Calculated properties

Q: What does SevenNet-0 (machine-learned potential) give for GeSc₂Se₂Te₂ [Pmm2] (-0.75% biaxial strain in the (010) plane)?
A: The strain energy is 0.869 meV atom⁻¹ and the mean biaxial stress (tension positive) is -0.706 GPa.

Q: What does MACE-MPA-0 (machine-learned potential) give for ordered Ta₀.₅Nb₀.₅Al₃ [Cmmm] (-1.5% biaxial strain in the (010) plane)?
A: The strain energy is 8.857 meV atom⁻¹ and the mean biaxial stress (tension positive) is -6.393 GPa.

Task: estimate the PBEsol result for wurtzite magnesium telluride [P6₃mc] (-4.5% biaxial strain in the (0001) plane, other dimensions held).
Answer: strain energy 38.44 meV atom⁻¹ and mean biaxial stress (tension positive) -4.436 GPa

Q: What does PET-OMAD-S (machine-learned potential) give for Na₂KS₃ [Amm2] (+2.25% uniaxial strain along [100])?
A: The strain energy is 1.101 meV atom⁻¹ and the uniaxial tensile stress (negative in compression) is 0.622 GPa.

Task: estimate the MACE-MPA-0 (machine-learned potential) result for a sheet of PbMnCl2I2 (+2.4% biaxial strain in its plane).
Answer: strain energy 5.950 meV atom⁻¹ and avg. in-plane σ_2D (tension > 0) 0.739 N/m

Q: What does PET-MAD-S 1.6 (machine-learned potential) give for NBT (NaBiTi₂O₆) [R3] (+1.6% uniaxial strain along [0001], other dimensions held)?
A: The strain energy is 1.535 meV atom⁻¹ and the uniaxial tensile stress (negative in compression) is 2.569 GPa.

Task: estimate the PET-OMAD-S (machine-learned potential) result for ordered Hf₀.₂₅Ti₀.₇₅O₂ [Cm] (-2% biaxial strain in the (100) plane) (remark: doubtful).
Answer: strain energy 6.545 meV atom⁻¹ and mean biaxial stress (tension positive) -4.203 GPa

Task: estimate the r2SCAN result for ordered Sn₀.₁₂₅Si₀.₃₇₅Ge₀.₅ [Amm2] (+2.4% biaxial strain in the (001) plane, other dimensions held).
Answer: strain energy 13.34 meV atom⁻¹ and mean biaxial stress (tension positive) 3.810 GPa

Q: What does PET-OMat-S (machine-learned potential) give for AuCu₂Sn [Amm2] (-1% biaxial strain in the (001) plane)?
A: The strain energy is 0.711 meV atom⁻¹ and the mean biaxial stress (tension positive) is -0.692 GPa.

Task: estimate the RPBE result for indium gallium zinc oxide (InGaZnO₄) [R3m] (+0.75% biaxial strain in the (0001) plane) (remark: doubtful: it includes the strain energy of another functional's geometry).
Answer: strain energy -1.273 meV atom⁻¹

Q: What does LDA give for rutile titanium(IV) oxide (+0.75% biaxial strain in the (001) plane)?
A: The strain energy is 1.291 meV atom⁻¹ and the mean biaxial stress (tension positive) is 2.972 GPa.

Task: estimate the PBEsol result for Cu2SnS3 [Cc] (+1% biaxial strain in the (001) plane).
Answer: strain energy 1.568 meV atom⁻¹ and mean biaxial stress (tension positive) 1.392 GPa

Q: What does SevenNet-0 (machine-learned potential) give for L10 TiGa [P4/mmm] (+2.4% biaxial strain in the (001) plane)?
A: The strain energy is 5.436 meV atom⁻¹ and the mean biaxial stress (tension positive) is 2.013 GPa.

Task: estimate the PBEsol result for Ta2AsP [Imm2] (+1.6% biaxial strain in the (100) plane, other dimensions held).
Answer: strain energy 11.23 meV atom⁻¹ and mean biaxial stress (tension positive) 6.784 GPa

Task: estimate the r2SCAN result for SrHfO3 [P4/mbm] (-0.75% uniaxial strain along [110]).
Answer: strain energy 0.764 meV atom⁻¹ and uniaxial tensile stress (negative in compression) -2.212 GPa

Task: estimate the REBO (force field) result for a sheet of MoS2 (+0.75% uniaxial strain along a shortest lattice vector).
Answer: strain energy 0.711 meV atom⁻¹ and uniaxial stress as force per unit width (positive for tension) 1.046 N/m

Q: What does PET-OMat-S (machine-learned potential) give for magnesium metasilicate ilmenite (-2% uniaxial strain along [0001])?
A: The strain energy is 3.666 meV atom⁻¹ and the uniaxial tensile stress (negative in compression) is -6.513 GPa.

Q: What does PET-MAD-S 1.6+D3(BJ) (machine-learned potential) give for GaAl₂P₃ [Cc] (+1.2% biaxial strain in the (010) plane)?
A: The strain energy is 3.283 meV atom⁻¹ and the mean biaxial stress (tension positive) is 2.096 GPa.

Q: What does PET-OMAD-S (machine-learned potential) give for Ba2HfPbO6 [P4/mmm] (+1.5% biaxial strain in the (001) plane, other dimensions held)?
A: The strain energy is 6.802 meV atom⁻¹ and the mean biaxial stress (tension positive) is 4.639 GPa.

Task: estimate the PET-OMat-S (machine-learned potential) result for TaVMoSi6 [P2] (-1.2% biaxial strain in the (001) plane).
Answer: strain energy 5.520 meV atom⁻¹ and mean biaxial stress (tension positive) -5.456 GPa

Task: estimate the LDA result for GaAl2N3 [P-3m1] (+1.2% biaxial strain in the (10-10) plane).
Answer: strain energy 4.613 meV atom⁻¹ and mean biaxial stress (tension positive) 7.102 GPa

Task: estimate the rev-vdW-DF2 result for Ge₂InSbTe₅ [P3m1] (-1.5% uniaxial strain along [1-100]).
Answer: strain energy 1.006 meV atom⁻¹ and uniaxial tensile stress (negative in compression) -0.682 GPa

Q: What does PET-MAD-S 1.6+D3(BJ) (machine-learned potential) give for In3Ga2Sb5 [Cm] (-2.4% uniaxial strain along [100])?
A: The strain energy is 4.263 meV atom⁻¹ and the uniaxial tensile stress (negative in compression) is -1.781 GPa.

Task: estimate the SevenNet-0 (machine-learned potential) result for ordered Ba₀.₅Sr₀.₅RuO₃ [Amm2] (+1.5% shear strain between [001] and [010]).
Answer: strain energy 0.449 meV atom⁻¹ and τ 0.732 GPa